Computed values

Calculations on an In atom (neighbours O at 2.08, 2.11, 2.20, 2.20 and 2.32 Å; nearest metal Zn at 3.14 Å; 2.27 Å from the defect) at an O vacancy (charge +1; the missing O was bonded to 2 In and 2 Zn; nearest metals Zn at 2.2 Å, In at 2.2 Å, In at 2.3 Å, Zn at 2.5 Å and Zn at 3.5 Å) in a-InGaZnO (In:Ga:Zn = 2:1:1) with HSE06 on r2SCAN geometries (remark: a learned potential made the glass; it may ionize in a larger cell; this form is never the stable one in HSE06) yield a s-channel spin population in the atom's projector augmented-wave sphere of 0.033 electrons, a p-electron spin moment of the atom within its PAW sphere of 0.021 electrons and a d spin density integrated over the atom's PAW sphere of 0.008 electrons.

With LAK on r2SCAN geometries, we obtain for an O atom (neighbours Ga at 1.84 Å (which has 4 O), Ga at 1.88 Å (4 O), Zn at 1.96 Å (5 O); H at 2.25 Å; 2.25 Å from the defect) at interstitial H (charge 0; as H on metal; nearest metals Zn at 1.6 Å, In at 2.2 Å, Ga at 2.5 Å, Ga at 3.1 Å and Ga at 3.2 Å) in a-InGaZnO (In:Ga:Zn = 1:3:2) (remark: a learned potential made the glass; the structure isn't a minimum in HSE06; this form is never the stable one in HSE06) a s-channel spin population in the atom's projector augmented-wave sphere of 0.002 electrons and a p-electron spin moment of the atom within its PAW sphere of 0.107 electrons.

Calculations on an O atom (neighbours Ga at 1.84 Å (which has 4 O), Zn at 1.87 Å (4 O), Zn at 1.94 Å (5 O); 2.57 Å from the defect) at interstitial H (charge 0; as H on metal; nearest metals Zn at 2.0 Å, Ga at 2.5 Å, Zn at 2.6 Å, Ga at 2.8 Å and Ga at 3.2 Å) in amorphous InGaZnO4 (a-InGaZnO4) with HSE06 on r2SCAN geometries (remark: a learned potential made the glass; the structure isn't a minimum in HSE06; this form is never the stable one in HSE06) yield a s-channel spin population in the atom's projector augmented-wave sphere of 0.002 electrons and a p-electron spin moment of the atom within its PAW sphere of 0.042 electrons.

With LAK on r2SCAN geometries, we obtain for a Ga atom (neighbours O at 1.77, 1.82, 1.87 and 1.88 Å; nearest metal Ga at 2.80 Å; 5.43 Å from the defect) at an O vacancy holding one H (charge 0; as H on metal; the missing O was bonded to 3 Ga; nearest metals Ga at 1.7 Å, Ga at 1.8 Å, Ga at 2.4 Å, Ga at 3.0 Å and Ga at 3.2 Å) in amorphous Ga2O3 (a-Ga2O3) (remark: a learned potential made the glass; this form is never the stable one in HSE06) a s-channel spin population in the atom's projector augmented-wave sphere of 0.001 electrons, a p-electron spin moment of the atom within its PAW sphere of 0.002 electrons and a d spin density integrated over the atom's PAW sphere of 0.001 electrons.

Calculations on a Ga atom (neighbours O at 1.91, 1.91, 1.94, 1.98 and 2.00 Å; nearest metal Ga at 2.91 Å; 4.72 Å from the defect) at an O vacancy (charge +1; the missing O was bonded to 3 Ga; nearest metals Ga at 1.8 Å, Ga at 2.0 Å, Ga at 2.2 Å, Ga at 3.1 Å and Zn at 3.1 Å) in a-InGaZnO (In:Ga:Zn = 1:4:1) with LAK on r2SCAN geometries (remark: a learned potential made the glass; it may ionize in a larger cell; this form is never the stable one in HSE06) yield a s-channel spin population in the atom's projector augmented-wave sphere of 0.008 electrons, a p-electron spin moment of the atom within its PAW sphere of 0.005 electrons and a d spin density integrated over the atom's PAW sphere of 0.001 electrons.

With r²SCAN, we obtain for an In atom (neighbours O at 2.18, 2.21, 2.24 and 2.36 Å; H at 2.04 Å; nearest metal Zn at 2.98 Å; 2.04 Å from the defect) with the most spin in its sphere at an O vacancy holding one H (charge 0; as H on metal; the missing O was bonded to 1 In and 2 Zn; nearest metals Zn at 1.8 Å, Zn at 2.0 Å, In at 2.1 Å, In at 3.2 Å and Zn at 3.3 Å) in amorphous ternary oxide containing indium and zinc in a mole ratio of 1 to 2 (remark: a learned potential made the glass; it may ionize in a larger cell; this form is never the stable one in HSE06) a s-channel spin population in the atom's projector augmented-wave sphere of 0.074 electrons, a p-electron spin moment of the atom within its PAW sphere of 0.038 electrons and a d spin density integrated over the atom's PAW sphere of 0.007 electrons.

With HSE06 on r2SCAN geometries, we obtain for a Zn atom (neighbours O at 1.92, 1.95 and 1.96 Å; nearest metal Ga at 2.70 Å; 1.92 Å from the defect) at an O vacancy (charge +1; the missing O was bonded to 1 In and 2 Zn; nearest metals Zn at 1.8 Å, In at 1.9 Å, Zn at 1.9 Å, Zn at 2.9 Å and In at 3.0 Å) in a-InGaZnO (In:Ga:Zn = 1:1:4) (remark: a learned potential made the glass; this form is never the stable one in HSE06) a s-channel spin population in the atom's projector augmented-wave sphere of 0.011 electrons, a p-electron spin moment of the atom within its PAW sphere of 0.028 electrons and a d spin density integrated over the atom's PAW sphere of 0.014 electrons.

Calculations on a Ga atom (neighbours O at 1.86, 1.87, 1.88 and 1.94 Å; nearest metal Ga at 2.81 Å; 1.96 Å from the defect) at an O vacancy (charge +1; the missing O was bonded to 1 In and 2 Ga; nearest metals Ga at 1.9 Å, Ga at 2.0 Å, In at 2.5 Å, In at 2.9 Å and Ga at 3.2 Å) in amorphous ternary oxide containing indium and gallium in a mole ratio of 1 to 1 with r²SCAN (remark: a learned potential made the glass; it may ionize in a larger cell; this form is never the stable one in HSE06) yield a s-channel spin population in the atom's projector augmented-wave sphere of 0.013 electrons, a p-electron spin moment of the atom within its PAW sphere of 0.026 electrons and a d spin density integrated over the atom's PAW sphere of 0.013 electrons.

With r²SCAN, we obtain for a Zn atom (neighbours O at 1.99, 2.04, 2.09, 2.11 and 2.15 Å; nearest metal Zn at 3.01 Å; 3.95 Å from the defect) at interstitial H (charge 0; as H on metal; nearest metals Zn at 1.8 Å, Zn at 1.8 Å, Zn at 2.6 Å, Zn at 2.7 Å and Zn at 3.1 Å) in amorphous ternary oxide containing gallium and zinc in a mole ratio of 1 to 5 (remark: a learned potential made the glass; the structure isn't a minimum in HSE06; this form is never the stable one in HSE06) a s-channel spin population in the atom's projector augmented-wave sphere of -0.002 electrons, a p-electron spin moment of the atom within its PAW sphere of -0.001 electrons and a d spin density integrated over the atom's PAW sphere of 0.013 electrons.

With LAK on r2SCAN geometries, we obtain for an O atom (neighbours Zn at 1.82 Å (which has 3 O), Zn at 1.91 Å (4 O), In at 2.06 Å (5 O); 3.4 Å from the defect) at an O vacancy (charge +1; the missing O was bonded to 1 In and 3 Zn; nearest metals Zn at 1.9 Å, In at 1.9 Å, Zn at 2.3 Å, Zn at 2.5 Å and Zn at 3.5 Å) in a-InGaZnO (In:Ga:Zn = 1:1:2) (remark: a learned potential made the glass; this form is never the stable one in HSE06) a s-channel spin population in the atom's projector augmented-wave sphere of 0.005 electrons and a p-electron spin moment of the atom within its PAW sphere of 0.081 electrons.

With LAK on r2SCAN geometries, we obtain for an O atom (neighbours Ga at 1.84 Å (which has 3 O), Zn at 1.87 Å (4 O), Ga at 1.94 Å (5 O); 2.63 Å from the defect) at an O vacancy (charge +1; the missing O was bonded to 2 Ga and 1 Zn; nearest metals Ga at 1.6 Å, Zn at 2.0 Å, Ga at 2.5 Å, Ga at 2.8 Å and Ga at 3.2 Å) in amorphous ternary oxide containing gallium and zinc in a mole ratio of 5 to 1 (remark: a learned potential made the glass; this form is never the stable one in HSE06) a s-channel spin population in the atom's projector augmented-wave sphere of 0.008 electrons and a p-electron spin moment of the atom within its PAW sphere of 0.049 electrons.

Calculations on a Zn atom (neighbours O at 1.90, 1.93, 2.06 and 2.33 Å; H at 1.99 Å; nearest metal Zn at 2.89 Å; 1.99 Å from the defect) at interstitial H (charge 0; as H on metal; nearest metals Zn at 1.7 Å, Zn at 2.0 Å, Zn at 2.5 Å, In at 2.6 Å and Zn at 3.0 Å) in a-InGaZnO (In:Ga:Zn = 5:1:6) with HSE06 on r2SCAN geometries (remark: a learned potential made the glass; the structure isn't a minimum in HSE06; this form is never the stable one in HSE06) yield a s-channel spin population in the atom's projector augmented-wave sphere of -0.006 electrons, a p-electron spin moment of the atom within its PAW sphere of 0.004 electrons and a d spin density integrated over the atom's PAW sphere of 0.022 electrons.

Calculations on an In atom (neighbours O at 2.09, 2.11, 2.13, 2.21 and 2.32 Å; nearest metal In at 2.99 Å; 1.93 Å from the defect) at an O vacancy holding one H (charge 0; as H on metal; the missing O was bonded to 2 In, 1 Ga and 1 Zn; nearest metals In at 1.9 Å, In at 2.0 Å, In at 2.6 Å, In at 2.8 Å and Ga at 3.4 Å) in amorphous In-Ga-Zn oxide (In:Ga:Zn = 2:3:1) with HSE06 on r2SCAN geometries (remark: a learned potential made the glass; this form is never the stable one in HSE06) yield a s-channel spin population in the atom's projector augmented-wave sphere of 0.031 electrons, a p-electron spin moment of the atom within its PAW sphere of 0.036 electrons and a d spin density integrated over the atom's PAW sphere of 0.011 electrons.

Calculations on a Zn atom (neighbours O at 1.90, 1.91, 2.04 and 2.06 Å; nearest metal Zn at 2.65 Å; 3.97 Å from the defect) at an O vacancy holding one H (charge 0; as H on metal; the missing O was bonded to 2 Ga and 2 Zn; nearest metals Ga at 1.8 Å, Zn at 2.6 Å, Zn at 2.8 Å, Zn at 3.3 Å and Ga at 3.4 Å) in amorphous ternary oxide containing gallium and zinc in a mole ratio of 1 to 2 with LAK on r2SCAN geometries (remark: a learned potential made the glass; this form is never the stable one in HSE06) yield a s-channel spin population in the atom's projector augmented-wave sphere of 0.001 electrons, a p-electron spin moment of the atom within its PAW sphere of 0.001 electrons and a d spin density integrated over the atom's PAW sphere of 0.002 electrons.

Calculations on a Zn atom (neighbours O at 1.93, 1.95, 2.03, 2.27 and 2.37 Å; nearest metal Zn at 2.99 Å; 3.49 Å from the defect) at an O vacancy (charge +1; the missing O was bonded to 1 In, 1 Ga and 2 Zn; nearest metals Ga at 1.8 Å, In at 2.0 Å, Zn at 2.1 Å, Zn at 2.1 Å and Zn at 3.5 Å) in a-InGaZnO (In:Ga:Zn = 1:3:6) with LAK on r2SCAN geometries (remark: a learned potential made the glass; this form is never the stable one in HSE06) yield a s-channel spin population in the atom's projector augmented-wave sphere of 0.003 electrons, a p-electron spin moment of the atom within its PAW sphere of 0.003 electrons and a d spin density integrated over the atom's PAW sphere of 0.001 electrons.

Calculations on a Zn atom (neighbours O at 1.93, 2.03 and 2.09 Å; nearest metal Zn at 2.76 Å; 1.88 Å from the defect) with the most spin in its sphere at an O vacancy (charge +1; the missing O was bonded to 4 Zn; nearest metals Zn at 1.9 Å, Zn at 1.9 Å, Zn at 2.1 Å, Zn at 2.8 Å and Ga at 3.3 Å) in amorphous ternary oxide containing gallium and zinc in a mole ratio of 1 to 1 with LAK on r2SCAN geometries (remark: a learned potential made the glass; this form is never the stable one in HSE06) yield a s-channel spin population in the atom's projector augmented-wave sphere of 0.074 electrons, a p-electron spin moment of the atom within its PAW sphere of 0.053 electrons and a d spin density integrated over the atom's PAW sphere of 0.005 electrons.

Calculations on an In atom (neighbours O at 2.13, 2.19, 2.28, 2.43 and 2.61 Å; nearest metal Ga at 2.98 Å; 2.55 Å from the defect) with the most spin in its sphere at an O vacancy holding one H (charge 0; as H on metal; the missing O was bonded to 3 In and 1 Ga; nearest metals Ga at 2.2 Å, In at 2.4 Å, In at 2.5 Å, In at 2.6 Å and Zn at 3.1 Å) in amorphous In-Ga-Zn oxide (In:Ga:Zn = 1:2:1) with HSE06 on r2SCAN geometries (remark: a learned potential made the glass; it may ionize in a larger cell; this form is never the stable one in HSE06) yield a s-channel spin population in the atom's projector augmented-wave sphere of 0.258 electrons, a p-electron spin moment of the atom within its PAW sphere of 0.050 electrons and a d spin density integrated over the atom's PAW sphere of 0.000 electrons.